Simulation summary

| formula | space group | system | functional | remark | result |
|---|---|---|---|---|---|
| cubic perovskite potassium lead tribromide | - | - | DFT-PBEsol | - | Voigt–Reuss–Hill shear modulus 7.72 GPa; modulus of elasticity (Hill average) 20.70 GPa; elastic stiffness constant C11 53.00 GPa; elastic stiffness constant C12 5.85 GPa; elastic stiffness constant C44 2.81 GPa |
| CSi7 | Amm2 | - | DFT-PBEsol | - | V/N 17.4 Å³ per atom |
| PtSSe | - | sheet | optB88-vdW | - | electronic density of states near the Fermi level (within about 0.2 eV) 0.893 states/eV per atom |
| Sb2RuFeO6 | R3 | - | hybrid DFT (HSE06) | doubtful | maximum local spin moment 4.156 μB |